Computed values

compound  case  method  remark  result
a-Al3O3N  reaction Al-O + NH3 → Al-NH2 + H-O of one molecule with one Al-O bond, one representative bond, length 1.77 Å, reacting Al center with 3 O and 1 N neighbors, departing O with 3 Al at 112° and 114° relative to the bond  PBE0-D3(BJ) on r²SCAN+rVV10 geometries  a learned potential made the glass  calculated gap of the cell at Γ (before the molecule comes) 5.61 eV; calculated gap of the cell at Γ (with the molecule beside it, before it reacts) 5.69 eV
a-SiOCN (11 at.% H, Si40O40N18C10H14 supercell)  reaction Si-N + H2S → Si-SH + H-N of one molecule with one Si-N bond, at one 1.74 Å bond picked for a low transition state, with the attacked Si bonded to 1 O, 1 N and 2 C, and the leaving N to 1 H and 2 Si at angles of 113° and 121° to the bond  PBE0-D3(BJ) on r²SCAN+rVV10 geometries  the glass is a bond-switching model  calculated gap of the cell at Γ (before the molecule comes) 6.67 eV; calculated gap of the cell at Γ (with the molecule beside it, before it reacts) 6.51 eV
a-Ta2O5  reaction Ta-O + H2S → Ta-SH + H-O of one molecule with one Ta-O bond, one scissile bond of 1.84 Å selected for a low-lying transition state, with 6 O around the target Ta and 2 Ta around the leaving O, whose other bond is at 141° to it  PBE0-D3(BJ) on r²SCAN+rVV10 geometries  a learned potential made the glass; the attacked bond doesn't fully break  calculated gap of the cell at Γ (in the product) 4.28 eV
a-ZnSnO3  reaction Zn-O + NH3 → Zn-NH2 + H-O of one molecule with one Zn-O bond, at one 1.96 Å bond picked for a low product, with the attacked Zn bonded to 4 O, and the leaving O to 3 Zn and 1 Sn at angles of 98°, 109° and 148° to the bond  PBE0-D3(BJ) on r²SCAN+rVV10 geometries  a learned potential made the glass; the attacked bond doesn't fully break  calculated gap of the cell at Γ (at the transition state) 3.09 eV; calculated gap of the cell at Γ (in the product) 3.07 eV
hydrogenated amorphous silicon, with 10% H (modelled as H12Si108)  reaction Si-H + H2S → Si-SH + H2 of one molecule with one Si-H bond, at one 1.49 Å bond picked as typical, with the attacked Si bonded to 1 H and 3 Si, and the leaving H to 1 Si  PBE0-D3(BJ) on r²SCAN+rVV10 geometries  a learned potential made the glass  calculated gap of the cell at Γ (before the molecule comes) 2.33 eV; calculated gap of the cell at Γ (with the molecule beside it, before it reacts) 2.22 eV; calculated gap of the cell at Γ (at the transition state) 2.06 eV; calculated gap of the cell at Γ (in the product) 2.31 eV
a-As2Se3  reaction As-As + H2 → As-H + H-As of one molecule with one As-As bond, at one 2.54 Å bond picked for a low product, with the attacked As bonded to 2 Se and 1 As, and the leaving As to 2 Se and 1 As at angles of 84° and 114° to the bond  r²SCAN+rVV10  a learned potential made the glass; a higher saddle may lie on the way  calculated gap of the cell at Γ (at the transition state) 0.72 eV
amorphous TiO2  reaction Ti-O + CH3OH → Ti-OCH3 + H-O of one molecule with one Ti-O bond, at one 1.95 Å bond picked as typical, with the attacked Ti bonded to 6 O, and the leaving O to 3 Ti at angles of 107° and 135° to the bond  PBE0-D3(BJ) on r²SCAN+rVV10 geometries  a learned potential made the glass; the attacked bond doesn't fully break; a higher saddle may lie on the way  calculated gap of the cell at Γ (at the transition state) 4.82 eV
a-GeSe2  reaction Ge-Se + H2S → Ge-SH + H-Se of one molecule with one Ge-Se bond, one scissile bond of 2.4 Å selected for a low-lying transition state, with 4 Se around the target Ge and 2 Ge around the leaving Se, whose other bond is at 81° to it  PBE0-D3(BJ) on r²SCAN+rVV10 geometries  a learned potential made the glass  calculated gap of the cell at Γ (before the molecule comes) 2.25 eV; calculated gap of the cell at Γ (with the molecule beside it, before it reacts) 2.25 eV; calculated gap of the cell at Γ (at the transition state) 2.25 eV; calculated gap of the cell at Γ (in the product) 2.29 eV
a-CaMgSi2O6  reaction Mg-O + HF → Mg-F + H-O of one molecule with one Mg-O bond, at one 1.92 Å bond picked for a low transition state, with the attacked Mg bonded to 5 O, and the leaving O to 1 Si, 1 Mg and 1 Ca at angles of 119° and 131° to the bond  r²SCAN+rVV10  a learned potential made the glass  calculated gap of the cell at Γ (before the molecule comes) 4.63 eV
a-ZrSiO4  reaction Si-O + NH3 → Si-NH2 + H-O of one molecule with one Si-O bond, for cleavage of one 1.68 Å bond chosen for its low final-state energy, with attack on Si bound to 4 O and the leaving O bridging 1 Si and 2 Zr at 101° and 129° to the cleaved bond  r²SCAN+rVV10  a learned potential made the glass  calculated gap of the cell at Γ (before the molecule comes) 4.21 eV; calculated gap of the cell at Γ (with the molecule beside it, before it reacts) 4.18 eV; calculated gap of the cell at Γ (at the transition state) 4.36 eV; calculated gap of the cell at Γ (in the product) 4.39 eV
hydrogenated amorphous SiCN with 21 atomic percent hydrogen (simulated as Si46N32C26H28)  reaction Si-C + HCl → Si-Cl + H-C of one molecule with one Si-C bond, r(Si–C) = 1.94 Å, one bond selected for low ETS, attacked Si CN = 2 (N) + 2 (C), leaving C CN = 4 (Si), θ(Si–C–Si) = 85°/91°/134° to this bond  PBE0-D3(BJ) on r²SCAN+rVV10 geometries  the glass is a bond-switching model; this glass's gap and easiest reactions may be those of defects  calculated gap of the cell at Γ (before the molecule comes) 3.19 eV; calculated gap of the cell at Γ (with the molecule beside it, before it reacts) 3.22 eV; calculated gap of the cell at Γ (in the product) 3.35 eV
a-La2O3  reaction La-O + H2O → La-OH + H-O of one molecule with one La-O bond, single site chosen for a low-energy product: bond length 2.39 Å, La under attack bound to 6 O, departing O bound to 3 La with angles of 105° and 106° to that bond  PBE0-D3(BJ) on r²SCAN+rVV10 geometries  a learned potential made the glass; the molecule falls apart with no barrier; the attacked bond doesn't fully break  calculated gap of the cell at Γ (in the product) 5.70 eV
a-LaAlO3  reaction Al-O + HCl → Al-Cl + H-O of one molecule with one Al-O bond, at a representative 1.79 Å Al–O bond, with the attacked Al coordinated by 4 O, and the leaving O by 2 Al and 1 La at 93° and 126° to that bond  r²SCAN+rVV10  a learned potential made the glass; the molecule falls apart with no barrier; the attacked bond doesn't fully break  calculated gap of the cell at Γ (in the product) 3.84 eV
a-SiBCN (8 at.% H, Si28B24N54C8H10 supercell)  reaction Si-N + HBr → Si-Br + H-N of one molecule with one Si-N bond, at one 1.77 Å bond picked for a low transition state and for a low product, with the attacked Si bonded to 3 N and 1 C, and the leaving N to 1 H, 1 B and 1 Si at angles of 108° and 146° to the bond  PBE0-D3(BJ) on r²SCAN+rVV10 geometries  the glass is a bond-switching model; this glass's gap and easiest reactions may be those of defects; the molecule splits at another bond first  calculated gap of the cell at Γ (in the product) 4.13 eV
a-GeSe  reaction Ge-Se + H2 → Ge-H + H-Se of one molecule with one Ge-Se bond, one representative site, d(Ge–Se) = 2.52 Å, ∠Ge–Se–Ge = 109°, attacked Ge bound to 3 Se, leaving Se to 2 Ge  PBE0-D3(BJ) on r²SCAN+rVV10 geometries  a learned potential made the glass; the attacked bond doesn't fully break  calculated gap of the cell at Γ (at the transition state) 2.02 eV; calculated gap of the cell at Γ (in the product) 1.94 eV
a-HfAl2O5  reaction Hf-O + H2 → Hf-H + H-O of one molecule with one Hf-O bond, at one representative 2 Å Hf–O bond, attacked Hf coordinated by 7 O, leaving O by 1 Al and 2 Hf at 103° and 121° to that bond  r²SCAN+rVV10  a learned potential made the glass  calculated gap of the cell at Γ (before the molecule comes) 4.63 eV; calculated gap of the cell at Γ (with the molecule beside it, before it reacts) 4.65 eV
a-TiSi2O6  reaction Ti-O + NH3 → Ti-NH2 + H-O of one molecule with one Ti-O bond, attack at the Ti of one TiO5 unit, 1.93 Å bond taken as typical, leaving O shared by 3 Ti at 92° and 128° to this bond  PBE0-D3(BJ) on r²SCAN+rVV10 geometries  a learned potential made the glass  calculated gap of the cell at Γ (before the molecule comes) 5.79 eV; calculated gap of the cell at Γ (with the molecule beside it, before it reacts) 5.83 eV; calculated gap of the cell at Γ (at the transition state) 5.16 eV; calculated gap of the cell at Γ (in the product) 5.67 eV
borophosphosilicate glass with three B and two P to 14 Si (modelled as Si28B6P4O75)  reaction P-O + CH3OH → P-OCH3 + H-O of one molecule with one P-O bond, at one 1.58 Å bond picked for a low transition state, with the attacked P bonded to 4 O, and the leaving O to 1 P and 1 Si at an angle of 137° to the bond  PBE0-D3(BJ) on r²SCAN+rVV10 geometries  the glass is a bond-switching model  calculated gap of the cell at Γ (before the molecule comes) 7.73 eV; calculated gap of the cell at Γ (with the molecule beside it, before it reacts) 7.18 eV; calculated gap of the cell at Γ (in the product) 7.80 eV
amorphous Hf2Si2O5N2  reaction Si-O + H2 → Si-H + H-O of one molecule with one Si-O bond, at one 1.61 Å bond picked for a low transition state, with the attacked Si bonded to 3 O and 1 N, and the leaving O to 1 Si and 1 Hf at an angle of 97° to the bond  PBE0-D3(BJ) on r²SCAN+rVV10 geometries  a learned potential made the glass; the attacked bond doesn't fully break  calculated gap of the cell at Γ (in the product) 5.25 eV
a-Na2Si2O5  reaction Na-O + H2 → Na-H + H-O of one molecule with one Na-O bond, at one 2.41 Å bond picked for a low transition state, with the attacked Na bonded to 4 O, and the leaving O to 1 Si and 4 Na at angles of 76°, 89°, 112° and 137° to the bond  r²SCAN+rVV10  a learned potential made the glass  calculated gap of the cell at Γ (before the molecule comes) 4.21 eV; calculated gap of the cell at Γ (with the molecule beside it, before it reacts) 4.29 eV; calculated gap of the cell at Γ (at the transition state) 3.22 eV; calculated gap of the cell at Γ (in the product) 3.06 eV
Si32P4O74 supercell representing PSG with Si/P = 8  reaction P=O + HCl → P(Cl)-OH of one molecule with one P=O bond, for one 1.45 Å P=O bond chosen for a low-energy transition state, attacked P bonded to 4 O, double-bonded O to 1 P  PBE0-D3(BJ) on r²SCAN+rVV10 geometries  the glass is a bond-switching model; the highest of 2 saddles  calculated gap of the cell at Γ (at the transition state) 6.34 eV
a-InGaZnO4  reaction Zn-O + NH3 → Zn-NH2 + H-O of one molecule with one Zn-O bond, one representative bond, r = 2.01 Å, attacked atom Zn (neighbors O ×4), leaving atom O (neighbors Zn ×2, In ×2, angles to the bond 107°/118°/127°)  PBE0-D3(BJ) on r²SCAN+rVV10 geometries  a learned potential made the glass  calculated gap of the cell at Γ (before the molecule comes) 3.42 eV; calculated gap of the cell at Γ (with the molecule beside it, before it reacts) 3.31 eV
amorphous SiOₓ with x = 1.5 (modelled as Si44O66)  reaction Si-O + HCl → Si-Cl + H-O of one molecule with one Si-O bond, at one 1.63 Å bond picked as typical, with the attacked Si bonded to 3 O and 1 Si, and the leaving O to 2 Si at an angle of 146° to the bond  PBE0-D3(BJ) on r²SCAN+rVV10 geometries  the glass is a bond-switching model; the attacked bond doesn't fully break  calculated gap of the cell at Γ (at the transition state) 4.40 eV; calculated gap of the cell at Γ (in the product) 4.52 eV
a-La2Hf2O7  reaction La-O + HCl → La-Cl + H-O of one molecule with one La-O bond, d(La–O) = 2.41 Å, site selected for a low-lying TS and product, La attacked (6 O neighbours), O leaving (1 Hf + 2 La, at 86° and 117° to the bond)  PBE0-D3(BJ) on r²SCAN+rVV10 geometries  a learned potential made the glass; the molecule falls apart with no barrier; the attacked bond doesn't fully break  calculated gap of the cell at Γ (in the product) 6.21 eV